compound; symmetry; case; theory; remark; result
hydrogen interstitial defect in a-Ga-Zn-O, Ga/Zn = 2/1; -; mean over samples; HISS + transition-state theory with r2SCAN prefactors; "a learned potential made the glass; the activation energy is too high, to judge by measurements"; "trap-limited defect diffusivity at 100 °C as log10(D in cm²/s), EF at the CBM, trapping in charge state -1 -25.7; trap-limited defect diffusivity at 200 °C as log10(D in cm²/s), EF at the CBM, trapping in charge state -1 -20.5"
bilayer of a-HfO2 on top of a-In2O3; -; "O atom (bonded to 3 In at 2.06 to 2.28 Å; 3.4 Å from the defect's centre; 5.4 Å into the amorphous In2O3 from the interface) at Al on In's site with added H (charge +1; 3.5 Å into the amorphous In2O3 from the interface) in a stack"; r2SCAN ΔSCF on HSE06 geometries; "atoms' shifts narrowly missed their lab check; one small model of the interface; includes a wider rearrangement of the stack"; O 1s BE shift (reference: mean peak position inside the amorphous In2O3, defect absent) -0.16 eV
otherwise clean InN(11-20); -; reaction H* + H* → H2(g) (recombinative desorption) at two bonded surface atoms (In-H and N-H), 1.40 nm² cell; HSE06-D3(BJ)//r2SCAN+rVV10; r2SCAN+rVV10 missed its lab check on barriers; "ΔE‡ 2.18 eV; reverse activation energy from the adsorbed products 0.81 eV"
Al1 As1; -; pair made of a Te-on-As substitution and interstitial H, charge 0, C3v symmetry, local vibrational mode: the 2nd highest of 2, a bend or wag of H across its bond to Al, 2-fold degenerate; PBEsol at r2SCAN's lattice; -; harmonic frequency calculated in the 64-atom host supercell with one k-point 730 cm^-1
adsorbate-free Cu(111); -; "Sb atom (in H2Sb; bonded to 2 H, and to 3 Cu of the surface) of reacted SbH3 (split into H2Sb (on Cu) and H (on Cu)), adsorbate coverage of 1.14 per nm²"; r2SCAN ΔSCF on r2SCAN+rVV10 geometries; "not checked against measurements; other products may be lower"; "Sb 3d5/2 BE shift from Sb with 3 bonded H neighbors in SbH3 vapor (WF of the adsorbate-free surface added) -2.59 eV; Sb 3d5/2 binding-energy shift excluding final-state relaxation, with the pre-adsorption surface work function added (reference: Sb bonded to 3 H in gas-phase SbH3) 0.99 eV; final-state (FS) term of the Sb 3d5/2 CLS (ref. Sb bound to 3 H in SbH3 gas, adsorbate-free surface WF added) -3.58 eV"
SiH3Cl(ad) → SiH2Cl(ad) + H(ad) on Ni/Si-terminated NiSi(111) precovered with CH2CHCH2 at 1.7 × 10¹⁴ cm⁻²; -; 1.16 nm² surface supercell; rev-vdW-DF2; not checked against measurements; ΔEr (each adsorbed species calculated separately) -1.11 eV
clean β-Ga2O3 (010) surface; -; ordered monolayer of the carboxylic acid C13H26O2 (R-COOH → RCOO* + H*, R = dodecyl, H* on a surface anion), surface density 1.46 molecules per nm², 1 in each cell; rev-vdW-DF2; "this kind of calculation missed its lab check; such tilts were far too large"; polar angle of the tail axis measured from the substrate normal 90 degrees
low-density amorphous structure of InGaZnO4 at 5.24 grams per cubic centimetre; -; O atom (neighbours Zn at 2.03 Å (which has 4 O), Ga at 2.13 Å (5 O), In at 2.23 Å (6 O), In at 2.29 Å (6 O)), pristine, quenched model 5, 1 eV broadening, energies calibrated against the measured ZnO peak; r2SCAN with half a core hole; "such values missed their lab check; a learned potential made the glass"; "O K-edge onset energy (σ = 0.25 Mb) 531.37 eV; normalized first moment of the O K-edge XAS spectrum over 528–548 eV 538.18 eV; photon energy of the 1st of 3 absorption maxima at the oxygen K edge 534.2 eV; O K-edge XAS peak position (peak 2 of 3) 537.6 eV; O K-edge absorption peak energy (3rd of 3 peaks) 539.1 eV"
gas-phase reaction Ru(acac)2(CO) + SiH3OH → RuH(OSiH3)(acac)2(CO); -; "second reactant: a molecular model of a lone silanol, in its smallest model; surface modeled: silica; acac: acetylacetonate"; ωB97M-V//ωB97X-D3(BJ); not checked against measurements; activation enthalpy at 298 K relative to the separated reactants on the singlet surface 118.6 kJ mol⁻¹
vitreous MgSiO3; -; reaction Si-O + HBr → Si-Br + H-O of one molecule with one Si-O bond, one 1.64 Å Si–O bond chosen for a low transition state, attacked Si bonded to 4 O, leaving O bonded to 1 Si and 2 Mg at 116° and 134° to the bond, in the product; r2SCAN+rVV10; "a learned potential made the glass; other bonds change too"; "net charge on the attacked Si by Bader partitioning 3.10 e; partial charge (Bader) on the leaving O -1.42 e; partial charge (Bader) on the molecule's Br -0.71 e; Bader charge on the transferred H atom 0.59 e"
XeF2 adsorbed on aminated monoclinic HfO2 (001) with surface densities of 3.8 bridging NH2 and 3.8 bridging OH per nm²; -; adsorbed without dissociation, 0.95/nm²; HSE06-D3//r2SCAN+rVV10; "not checked against measurements; the surface is metastable, as it has a lower form; at best metastable, as a reacted form is lower in r2SCAN+rVV10"; electronic adsorption energy ΔE_ads, exothermic negative -0.56 eV
gaseous GeEtCl2; -; name: dichloro(ethyl)germanium; binary-encounter-Bethe (BEB) theory on G0W0 levels//ωB97X-D3(BJ); not checked against measurements; "electron-impact TICS at 10 eV 0.126 Å²; electron-impact TICS at 12 eV 0.507 Å²; electron-impact TICS at 15 eV 2.54 Å²; electron-impact TICS at 20 eV 6.54 Å²; electron-impact TICS at 30 eV 11.9 Å²; electron-impact TICS at 50 eV 15.9 Å²"
vitreous CaMgSi2O6; -; reaction Ca-O + NH3 → Ca-NH2 + H-O of one molecule with one Ca-O bond, for cleavage of one typical Ca–O bond of length 2.41 Å, Ca center bound to 7 O, departing O bound to 1 Si and 3 Ca, angles at O of 98°, 101° and 161° to the bond; PBE0-D3(BJ) on r2SCAN+rVV10 geometries; "barely checked against measurements; a learned potential made the glass; other bonds change too; probably about 0.2 eV too low, to judge by coupled cluster on molecules; the search is unsure in glasses with a metal; the attacked bond doesn't fully break; includes a lasting rearrangement of the glass"; ΔE‡ (relative to the separated gas molecule and glass) 1.44 eV
adsorbed CH3OH splitting into adsorbed CH3 and OH on the C54-TiSi2(131) slab (Si/Ti-terminated, axes a < b < c); -; -; optB88-vdW//rev-vdW-DF2; not checked against measurements; ΔEr (each adsorbed species calculated separately) -1.28 eV
the aqueous oxidation of the Si-C bond of Si(OSiH3)2(OH)-CH3 (a cluster model of a low-k organosilicate) by H2O2 with F⁻; -; 3 further explicit waters, etchant at 1 mol/L, its parts already together, multistep oxidation; LC-ωPBE-D3(BJ)/SMD//B3LYP-D4; this method missed its lab check; "G(reactant complex) − G(separated reactants) at 25 °C 18.0 kJ mol⁻¹; relative Gibbs energy of the intermediate adduct (25 °C, separated reactants taken as zero) 76.0 kJ mol⁻¹; relative free energy of the second TS (reference: separated reactants), C–O bond forming as the Si–C and O–O bonds break, with transfer of H, 25 °C 188.2 kJ mol⁻¹; free energy of the product complex with respect to the isolated reactants at 25 °C -325.6 kJ mol⁻¹"
the reaction WOCl4* → WCl4* + O* on Si-terminated tetragonal WSi2(112) precovered with 3.2 N(CH3)2 per nm²; -; 1.24 nm² cell; harmonic transition-state theory on optB88-vdW//rev-vdW-DF2; "the same calculation in rev-vdW-DF2 missed its lab check on clean surfaces' barriers; the barrier may be far too high, as the path may not begin at the reactant's lowest pose; the surface itself rearranges; the path may rise further; only an estimate, as no saddle converged; may be too fast, as any rise to the separated fragments isn't counted"; "decadic logarithm of the forward rate coefficient in s⁻¹ at 200 °C -2.1; decadic logarithm of the forward rate coefficient in s⁻¹ at 300 °C 0.5; decadic logarithm of the forward rate coefficient in s⁻¹ at 400 °C 2.4"
rearranged form of bare monoclinic ZrO2(001), after replacing 5.6 O per nm² by S; -; reaction O(surface) + 1/2 S2(g) → S(surface) + 1/2 O2(g), 1.07 nm² cell; r2SCAN+rVV10; "not checked against measurements; a rebuilt layer, which a real surface needn't reach"; mean reaction energy between zero coverage and this coverage 1.57 eV
fully OH-covered Si-face 4H-SiC(0001) surface (one OH on each surface Si); -; "band of the O-H stretch of hydrogen-bonded OH bonded to Hf and Si (the higher in wavenumber of 2 such; one mode per cell) at the reacting site after the step O-H* + Hf(NMe2)4 → O-Hf(NMe2)3* + HNMe2, 1.0 nm² supercell"; r2SCAN+rVV10; "an idealized termination; the product may have lower forms"; "harmonic wavenumber 3563 cm^-1; harmonic band position after H → D exchange 2593 cm^-1"
cubic C; Fd-3m; Tc at a substitutional site, total magnetization (μB): 2 for q = +1, 1 for q = 0; HISS; such values missed their lab check; "energy released on relaxing charge state +1 from the equilibrium geometry of charge state 0 to its own 0.04 eV; Huang–Rhys factor for lattice relaxation after the charge-state change 0 → +1, evaluated in charge state +1 0.37; effective vibrational energy ħΩ of the charge +1 state along the +1/0 configuration coordinate 98 meV; energy released on relaxing charge state 0 from the equilibrium geometry of charge state +1 to its own 0.04 eV; Huang–Rhys factor for lattice relaxation after the charge-state change +1 → 0, evaluated in charge state 0 0.38; effective vibrational energy ħΩ of the charge 0 state along the +1/0 configuration coordinate 98 meV"
an intermediate of the gas-phase oxidative addition IrCl3 + SiH2Cl2 → Ir(SiH2Cl)Cl4; -; triplet, with both the old and the new bonds, off the path; ωB97X-D3(BJ); -; "distance between the Si and Cl atoms whose bond is broken in the reaction 2.07 Å; Mayer bond order of the Si–Cl bond broken in the reaction 1.05; d(Ir–Si) for the bond formed by the reaction 2.58 Å; Mayer bond index of the Ir-Si bond that the reaction creates 0.30; d(Ir–Cl) for the bond formed by the reaction 2.56 Å; Mayer bond index of the Ir-Cl bond that the reaction creates 0.30"
Ca-doped InP (F-43m, 6.25% of In sites substituted, 1.2×10²¹ cm⁻³); -; ordered doping with neutral centers, lattice parameters constrained to undoped r2SCAN+rVV10 values, excluding spin-orbit coupling; TASK on r2SCAN geometries; not checked against measurements; free-hole density normalized to the dopant density (p/N_dop) 1
adsorbate-free Pd(111); -; C atom (bonded to 3 H and C) of intact adsorbed EtSH, adsorbate coverage of 0.95 per nm²; RPBE ΔSCF on r2SCAN+rVV10 geometries; not checked against measurements; core-level C 1s binding-energy shift (relative to C bonded to 3 H and C in gaseous EtSH, after adding the adsorbate-free surface's work function) -1.06 eV
V_O complex with 2 N replacing 2 neighboring O, near the a-Al2O3/a-InGaZnO4 interface; -; z = 0.4 Å into amorphous Al2O3, with z = 0 at interface 2; hybrid DFT (HSE06); "one site in one model; involves a charge at which two N have bonded as N2 or its anion"; net spin polarization N↑ − N↓ in charge state +6 0.00 Bohr magnetons
reaction N2H4* → 2 NH2* on Ru(0001) precovered with 1.9 chd per nm²; -; 1.59 nm² cell, chd: 1,3-cyclohexadiene; optB88-vdW//rev-vdW-DF2; the same calculation in rev-vdW-DF2 missed its lab check on clean surfaces' barriers; "forward barrier Ea,fwd, referenced to the adsorbed reactant 0.21 eV; activation energy of the reverse reaction from the separately adsorbed products 2.16 eV"